1. Si(100)-(2×1), with one OH and one H on each dimer, and every OH on the same side of the row, etch step (*Si)2(*SiH)Si(OH) + H2O(g) → (*Si)2Si(OH)2 + *SiH2 (H2O breaking the Si-Si dimer bond), 1.18 nm² cell: rev-vdW-DF2//r2SCAN+rVV10 (remark: not checked against measurements) adsorption energy before reaction (negative if bound) -0.62 eV, reaction energy (from the separated reactants to the product) -0.89 eV
2. a-SiO2 (4.1 OH/nm²), etch step (*O)SiF3 + MeOH(g) → *OH + SiF3(OCH3)(g) (MeOH breaking the last Si-O back bond; once the site has reacted with 2 HF), initial d(Si-F) = 1.56, 1.57, 1.57 Å and d(Si-O) = 1.60 Å at the reacting Si, 1.60 Å bond broken, cell area 1.45 nm²: HSE06-D3(BJ)//r2SCAN+rVV10 with a ωB97M-V cluster correction (remark: not checked against measurements; one patch of a glass that a learned potential made; one site of one small amorphous model; the surface is metastable, as it has a lower form) adsorption energy before reaction (negative if bound) -0.73 eV, reaction energy (from the separated reactants to the separated products) 0.32 eV, reaction energy (from the separated reactants to the adsorbed products, before desorption) -0.34 eV